Calculated properties

DFT (PBEsol) predicts that a (110) thin film of manganese telluride (≈10 Å thick, Mn → Cd substitution at the outermost Mn sites) has a DOS within ~0.2 eV of E_F of 0.555 states/eV per atom, a degree of spin polarisation around E_F of -1.95 % and a highest spin moment of any atom of 3.803 Bohr magnetons.